First-principles data

ωB97M-V//r2SCAN+rVV10 predicts that the reaction O-Sb(NMe2)2* + H → O-Sb(NMe2)(NMeCH2)* + H2 (hydrogen abstraction by a radical; following O-H* + Sb(NMe2)3 → O-Sb(NMe2)2* + HNMe2; the grafted Sb is bonded to one O of the surface) on α-cristobalite SiO2(101) surface with a single-silanol density of 4.9 nm⁻² (in-plane supercell area 1.63 nm²) (remark: not checked against measurements) has an energy of adsorption before reaction, with negative values for bound states of 0.17 eV, an E(separated products) − E(separated reactants) of -0.46 eV, a ΔE_rxn from the separated reactants to the adsorbed products, prior to desorption of -0.52 eV and a desorption energy of the gaseous product of 0.06 eV.